According to PBEsol, Nb2W3 in R-3m, #166 (remark: without LO-TO splitting) has a highest zone-center phonon frequency of 259 cm⁻¹.
According to PBEsol, K3SbTe3 in R3m has an elastic Debye temperature of 136.2 K.